Computed values

| crystal | case | functional | remark | reaction energy of the ligand's uptake [eV] |
|---|---|---|---|---|
| α-AlF3(01-12) with an added AlF3 monomer | reaction Al* + F* + iPrOH(g) → Al(OiPr)* + HF(g) at the added Al atom (originally bonded to 5 F), A = 1.92 nm² per surface cell | RPBE//r²SCAN+rVV10 | not checked against measurements | 0.48 |